Calculated properties

β-Lu2Si2O7(010) on top of rhombohedral Ba3W2O9(11-23) was studied in r²SCAN+rVV10 with HSE06 band edges, where its VBM of the film relative to the substrate equals 0.392 eV and its CBM of the film relative to the substrate equals 2.19 eV.
rhombohedral RbNdO2(0001) on top of tetragonal CuGaS2(101), coincidence cell 2 was studied in r²SCAN+rVV10 with HSE06 band edges (remark: 4f levels left out), where its VBM of the film relative to the substrate equals 1.31 eV and its CBM of the film relative to the substrate equals 3.92 eV.
Immm Rb2PtS2(001) on Cmcm La3TaO7(001) was studied in r²SCAN+rVV10 with HSE06 band edges, where its VBM of the film relative to the substrate equals 2.00 eV and its CBM of the film relative to the substrate equals -0.523 eV.
monoclinic LaNbO4(22-1) on top of rhombohedral RbLuS2(0001) was studied in r²SCAN+rVV10 with HSE06 band edges, where its VBM of the film relative to the substrate equals -4.53 eV and its CBM of the film relative to the substrate equals -2.50 eV.
Within r²SCAN+rVV10 with HSE06 band edges, orthorhombic BiInO3(110) on top of cubic PbS(100) is found to have a VBM of the film relative to the substrate of -2.21 eV and a CBM of the film relative to the substrate of 1.19 eV.
P42/mnm GeO2(100) on C2/c Bi2Se3O10(11-1) was studied in r²SCAN+rVV10 with HSE06 band edges, where its VBM of the film relative to the substrate equals -0.776 eV and its CBM of the film relative to the substrate equals -1.72 eV.
Within r²SCAN+rVV10 with HSE06 band edges, cubic ZnAl2O4(110) on top of cubic BaSnO3(110), coincidence cell 2 is found to have a VBM of the film relative to the substrate of 0.123 eV and a CBM of the film relative to the substrate of 3.58 eV.
Fm-3m CaF2(110) on Pm-3m Sr3BiN(110) was studied in r²SCAN+rVV10 with HSE06 band edges, where its VBM of the film relative to the substrate equals -7.15 eV and its CBM of the film relative to the substrate equals 1.62 eV.